GST124 (GeSb₂Te₄), isolated sheet
functional: HSE06@PBE
calculated energy band gap: 0.76 eV

indium gallium aluminum nitride In₂GaAlN₄ (space group P3m1), P3m1 order with 40% unlike pairs
functional: HSE06@PBE
calculated energy band gap: 1.54 eV